Computed values

## Zn6SSeTe4 [Cm]
DFT-PBEsol results
elastic Debye temperature θD: 199.9 K

## Al4N3P [R3m]
DFT-PBEsol results
elastic Debye temperature θD: 681.6 K